Calculated properties

According to a mean-field microkinetic model on rev-vdW-DF2 (worse than guessing on published processes), plasma-free ALD of Ru onto Ru(10-15) from (η6-C6H5C2H5)Ru(η4-1,3-C6H8), O2 and H2, dosed in that order (doses: 10 Pa for 2 s then 100 Pa for 10 s then 100 Pa for 10 s, with 5 s purges, PhEt: ethylbenzene, chd: 1,3-cyclohexadiene) (remark: this model missed its lab check; every site acts as a step edge in the model; the precursor already loosens a ligand as it lands; the model has no sink for the precursor's carbon, so any that stays limits growth; by-products leave only because the model's crowding weakens their binding; unlimited, CVD-like growth from an endless supply of gas, with solid C favoured) has a net growth per cycle (GPC) of Ru at 300 °C of 140 atoms/nm² and a net growth per cycle (GPC) of Ru at 400 °C of 40 atoms/nm².